Computed values

| crystal | system | functional | remark | z_max(molecules) − z_max(uncoated surface), excluding H atoms [Å] |
|---|---|---|---|---|
| hydroxyl-terminated α-Al2O3(1-102) (4.1 terminal + 4.1 bridging OH per nm²) | ordered monolayer of the aminosilane C22H49NSi (O-H* + R-SiMe2(NMe2) → O-SiMe2R* + HNMe2, R = octadecyl), coverage 2.74 molecules nm⁻², 2 per surface cell | rev-vdW-DF2 | this kind of calculation missed its lab check | 14.4 |
| clean Cu(100) | ordered monolayer of the amine C10H6F17N (R-NH2 → RNH2*, R = 1H,1H,2H,2H-perfluorodecyl), coverage 2.63 molecules nm⁻², 1 per surface cell | rev-vdW-DF2 | this kind of calculation missed its lab check | 11.1 |
| hydroxylated rutile SnO2(110), with 4.7 terminal OH and 4.7 bridging OH per nm² | ordered monolayer of the silanetriol C6H8O3Si (O-H* + R-Si(OH)3 → O-Si(OH)2R* + H2O, R = phenyl), coverage 4.66 molecules nm⁻², 2 per surface cell | rev-vdW-DF2 | this kind of calculation missed its lab check; sensitive to the slab's thickness; the silanes aren't cross-linked; includes a rearrangement of the surface | 5.7 |
| bare Pd(111) | ordered monolayer of the amine C18H39N (R-NH2 → RNH2*, R = octadecyl), 3.81 molecules per nm², 1 per cell | rev-vdW-DF2 | this kind of calculation missed its lab check; r2SCAN+rVV10's magnetism here may be an artefact | 17.4 |
| 4H-SiC (0001) bearing a single OH on each uppermost Si atom | ordered monolayer of the aminosilane C10H16F9NSi (O-H* + R-SiMe2(NMe2) → O-SiMe2R* + HNMe2, R = 1H,1H,2H,2H-perfluorohexyl), coverage 3.05 molecules nm⁻², 1 per surface cell | rev-vdW-DF2 | this kind of calculation missed its lab check; on the hexagonally stacked one of this polytype's two terraces | 9.8 |
| clean Al(111) | ordered monolayer of the alkyne C14H26 (R-C≡CH → RCC* + ½ H2, R = dodecyl), coverage 3.63 molecules nm⁻², 1 per surface cell | rev-vdW-DF2 | this kind of calculation missed its lab check | 12.3 |
| bare tetragonal SrTiO3(001), TiO2-ended | ordered monolayer of the amine C8H19N (R-NH2 → RNH2*, R = octyl), coverage 4.95 molecules nm⁻², 3 per surface cell | rev-vdW-DF2 | this kind of calculation missed its lab check | 10.9 |
| clean Ru(0001) | ordered monolayer of the thiol C6H5F9S (R-SH → RS* + ½ H2, R = 1H,1H,2H,2H-perfluorohexyl), coverage 2.27 molecules nm⁻², 1 per surface cell | rev-vdW-DF2 | this kind of calculation missed its lab check | 7.8 |
| bare Rh(111) | ordered monolayer of the carboxylic acid C12H22O2 (R-COOH → RCOO* + ½ H2, R = undec-10-enyl), 5.36 molecules per nm², 1 per cell | rev-vdW-DF2 | this kind of calculation missed its lab check | 16.4 |
| bare NiAl(110) | ordered monolayer of the thiol C11H24OS (R-SH → RS* + ½ H2, R = 11-hydroxyundecyl), 3.46 molecules per nm², 2 per cell | rev-vdW-DF2 | this kind of calculation missed its lab check | 11.0 |
| wurtzite ZnO, clean (10-10) surface | ordered monolayer of the carboxylic acid C9H18O2 (R-COOH → RCOO* + H*, R = octyl, H* on a surface anion), coverage 3.98 molecules nm⁻², 2 per surface cell | rev-vdW-DF2 | this kind of calculation missed its lab check | 10.0 |
| clean (-111) surface of monoclinic ZrO2 | ordered monolayer of C6H6O (R-OH → RO* + H*, R = phenyl, H* on a surface anion), coverage 2.25 molecules nm⁻², 1 per surface cell | rev-vdW-DF2 | this kind of calculation missed its lab check | 2.9 |
| bare Ta(110) | ordered monolayer of the alkyne C6H10 (R-C≡CH → RCC* + ½ H2, R = butyl), 4.35 molecules per nm², 1 per cell | rev-vdW-DF2 | this kind of calculation missed its lab check | 5.8 |
| clean Ag(111) | ordered monolayer of the carboxylic acid C13H23F3O2 (R-COOH → RCOO* + ½ H2, R = 12,12,12-trifluorododecyl), coverage 3.47 molecules nm⁻², 1 per surface cell | rev-vdW-DF2 | this kind of calculation missed its lab check | 13.5 |
| unpassivated (0001) face of hexagonal La2O3 | ordered monolayer of C6H6O (R-OH → RO* + H*, R = phenyl, H* on a surface anion), coverage 2.99 molecules nm⁻², 2 per surface cell | rev-vdW-DF2 | this kind of calculation missed its lab check; includes a rearrangement of the surface | 4.5 |
| clean Ir(111) | ordered monolayer of the phosphonic acid C8H19O3P (R-PO(OH)2 → RPO3* + H2, R = octyl), coverage 3.93 molecules nm⁻², 1 per surface cell | rev-vdW-DF2 | this kind of calculation missed its lab check | 10.2 |